[r2SCAN] fcc Au symmetric tilt Σ5 (310)/[001] GB with K solute, solute on the Au site 1.4 Å away from the interface plane, boundary area of 0.54 nm² per solute atom (remark: this method missed its lab check; may depend strongly on the coverage): impurity segregation energy with respect to the substitutional position in bulk Au (negative = attractive) = -1.30 eV